Calculations on monoclinic (P21/c) ZrO2 with Y on 12.5% of the cation sites and compensating vacancies on 3.12% of the O sites (clamped to the polar phase's (001) plane at 0% biaxial strain, in its own lowest orientation, one quasi-random Zr28Y4O62 cell) with r2SCAN+rVV10 yield a volume per cation of 35.48 Å³ and an in-plane film stress, averaged over the two in-plane directions (tensile > 0) of -0.9 GPa. Calculations on a C atom (in C2H5Zn; bonded to 2 H, C and Zn) of the adsorbed product of the step ZnEt2 → ZnEt* + Et* on clean (110) surface of InP (at a coverage of 0.68/nm²) with r2SCAN ΔSCF on r2SCAN+rVV10 geometries (remark: its lab check passed, but had no case like this; the product may have lower forms) yield a BE(C 1s) relative to E_vac of the surface prior to adsorption (single-line experimental calibration) of 288.84 eV. With ωB97M-V/C-PCM//B3LYP-D4, we obtain for the aqueous cleavage of the Si-N bond of Si(OSiH3)3-NHSiH3 (a cluster model of silicon oxynitride) by water (helped by NH3) (3 further explicit waters, etchant at 1 mol/L, associative path) (remark: this method missed its lab check) a G_rel of the reactant complex (RC) at 25 °C, with the infinitely separated reactants set to zero of 34.6 kJ mol⁻¹, a free energy of the Si–O bond-forming transition state TS1 relative to the isolated reactants at 25 °C of 57.7 kJ mol⁻¹, a Gibbs free energy of the first intermediate (adduct) relative to the separated reactants at 25 °C of 53.0 kJ mol⁻¹, a G_rel of intermediate 2 (adduct, 25 °C, reference: reactants at infinite separation) of 36.1 kJ mol⁻¹, a Gibbs free energy change at 25 °C from the isolated reactants to the third transition state (transfer of hydrogen) of 67.3 kJ mol⁻¹ and a ΔG(separated reactants → adduct IM3) at 25 °C of 26.4 kJ mol⁻¹. With DFT (PBEsol), we obtain for the band of the Hf-O stretch of O bonded to Hf and Mg (one mode per cell) at the reacting site after the step Mg-O-H* + Hf(NMe2)4 → Mg-O-Hf(NMe2)3* + HNMe2 (earlier: MgCp2 binds at O-H and loses Cp as CpH, then H2O replaces the grafted group's Cp with OH, releasing CpH) on low-cristobalite SiO2(101) (single-silanol coverage: 4.9 nm⁻²) (1.6 nm² surface cell) (remark: the product may have lower forms) a mean bond distance of the stretching bonds of 1.900 Å. Calculations on Co_i in zinc-blende Si0.5Ge0.5 (an ordered alloy, charge +1, spin 1, about Td symmetry, nucleus: Si with 4 Ge at 2.40 to 2.44 Å and 1 Co at 2.45 Å, 2.45 Å from the atom with the most spin, mean of 4 alike) with PBEsol on HSE06 geometries (remark: the isotropic part lacks core polarization) yield a ²⁹Si isotropic hf coupling (Axx + Ayy + Azz)/3 of -3.65 MHz and an anisotropic part b of the silicon-29 hyperfine interaction (where A∥ = a + 2b) of 1.70 MHz. Calculations on CH3CCHC(CH3)O_ads → CH3CCHCCH3_ads + O_ads on aluminum-terminated NiAl(100) with harmonic transition-state theory on rev-vdW-DF2 (remark: this method missed its lab check on barriers; a lower path, on which other bonds change too, may exist) yield a log10(k1/s⁻¹), forward step, T = 200 °C of 8.7, a log10(k1/s⁻¹), forward step, T = 300 °C of 9.5, a log10(k1/s⁻¹), forward step, T = 400 °C of 10.0 and a log10 of the reverse rate constant in s⁻¹ at 300 °C, per site at unit coverages of -2.6. Calculations on the Si vacancy near the interface of a SiO2 layer on 4H-SiC(11-20) (4H-SiC, 0.7 Å in from interface 1, bonding 3 C + 1 O) with r2SCAN meta-GGA (remark: one site in one model; the defect moves or rebonds away from this site; includes a wider rearrangement of the stack; the same calculation in HSE06 missed its lab check) yield an effective correlation energy U_eff at charge state +1 of 1.29 eV. Calculations on the etch step F(g) → F (on the site's own Sn), with none of the surface's bonds parted (the first reaction of F• near the Sn-Si back bond of (*Si)2SnF2; once the site has reacted with 1 F2; Sn in place of the reacting Si atom) on Si(100)-(2×1):F with one F on each dimer atom (1.18 nm² supercell) with rev-vdW-DF2//r2SCAN+rVV10 (remark: not checked against measurements; its electronic state is in doubt) yield an energy change from the separated reactants to the product of -3.52 eV. With ωB97X-D3(BJ), we obtain for gaseous Ti(CH3CH(CH3)O)3(HCOO) a dipole moment μ of 1.84 D. Calculations on Ru in the Σ11 (332) symmetric grain boundary with a [1-10] tilt axis in bcc Mo (1.07 solutes per nm² of boundary) with r2SCAN meta-GGA (remark: this method missed its lab check) yield a ΔE_seg of the lowest-energy segregation site vs. the most stable bulk Mo site (negative = favourable) of -1.33 eV. Calculations on the La_Zr-Cl_O complex in monoclinic ZrO2 in P21/c, No. 14 (charge -1, spin 1/2, on the O site with 3 Zr at a mean 2.09 Å, about C1 symmetry, nucleus: La with 6 O at 2.24 to 2.47 Å and 1 Cl at 2.78 Å, part of the defect, 3.66 Å from the atom with the most spin) with DD-PBE0 on HSE06 geometries yield an atomic spin population (Voronoi partitioning) of 0.003 electrons. With r2SCAN+rVV10, we obtain for a loss peak (mostly the bend of OH bonded to two Hf) in the infrared difference spectrum (after less before, reacting groups only, field normal to the surface, 20 cm-1 line width) of the step N-H* + HfCl4 → N-HfCl3* + HCl on m-HfO2(001), aminated, with bridging NH2 and bridging OH densities of 3.8 and 3.8 per nm² respectively (1.1 nm² surface cell) (remark: not checked against measurements; the product may have lower forms) a loss of infrared intensity per cell, expressed as that of a single line of equal height of 1.3 km/mol. Calculations on Ta_Al in α-Al2O3 in R-3c, No. 167 (spin magnetic moments of 1 and 0 μB in charge states -3 and -4, respectively, metastable in charge state -4) with r2SCAN meta-GGA (remark: one charge is never the lowest (negative U); one charge would lose its carrier to a band; such energies were too low in their lab check) yield a vertical electron photoionization energy of the defect in charge state -4 of 1.01 eV and a vertical transition energy for radiative hole capture, initial charge state -4 of 6.14 eV. With binary-encounter-Bethe (BEB) theory on G0W0 levels//ωB97X-D3(BJ), we obtain for gaseous Li(MeCp) (name: (methylcyclopentadienyl)lithium) (remark: not checked against measurements) an energy of the electron-impact ionisation cross-section maximum of 66 eV. Calculations on a C atom (bonded to H, 2 C and N; one of 2 alike) of intact adsorbed SiH3(NiPr2) on clean (10-10) surface of AlN (at a coverage of 1.08/nm²) with r2SCAN on r2SCAN+rVV10 geometries (remark: at best metastable, as a reacted form is lower) yield an initial-state Bader charge of C (no core hole) of 0.27 e, a q_Bader(C) with the core hole (hole charge included) of -0.75 e, a screening electrons gained by the adsorbate with the core hole (Bader count, which overstates charge transfer) of 0.15 and a highest minus lowest initial-state C 1s core-level shift (CLS) among like atoms of 0.11 eV. Calculations on the reaction B2H6 → H* + B2H5* (dissociative adsorption) on clean aluminum (111) surface (1.10 nm² supercell) with transition-state theory on rev-vdW-DF2//r2SCAN+rVV10 (remark: r2SCAN+rVV10 missed its lab check on barriers) yield a log10 of the rate in s⁻¹ per unoccupied site for gas-phase reactant at 1 Torr crossing the barrier at 100 °C of -7.1, a log10 of the rate in s⁻¹ per unoccupied site for gas-phase reactant at 1 Torr crossing the barrier at 200 °C of -5.0, a log10 of the rate in s⁻¹ per unoccupied site for gas-phase reactant at 1 Torr crossing the barrier at 300 °C of -3.6, a log10 of the rate in s⁻¹ per unoccupied site for gas-phase reactant at 1 Torr crossing the barrier at 400 °C of -2.6, a lg(k/s⁻¹), adsorbed state → TS, at 100 °C of -0.3 and a lg(k/s⁻¹), adsorbed state → TS, at 200 °C of 2.3.